First-principles data

| Formula | System | Theory | Remark | Result |
|---|---|---|---|---|
| Co diffusion within the Σ5 symmetric tilt grain boundary with (310) boundary plane and [001] tilt axis in fcc Rh | - | RPBE | the same calculation in r2SCAN missed its lab check; may depend on the cell's width | migration barrier of the Co interstitial or interstitialcy (along [001]) 1.36 eV; migration barrier of the Co interstitial or interstitialcy (along [1-30]) 0.96 eV |
| Co diffusion along the coincidence interface of Cu(111) with two sheets of graphene | supercell with 12:13 surface unit cells, rotation angle 16.1°, in-plane strains in graphene of -1.5% and -1.5% | RPBE+D4 | the same calculation in r2SCAN missed its lab check; an idealized interface; its electronic state is unsure; its dispersion energy is unsure | migration barrier of the Co interstitial or interstitialcy (along [-101]) 0.24 eV; migration barrier of the Co interstitial or interstitialcy (along [1-21]) 0.24 eV |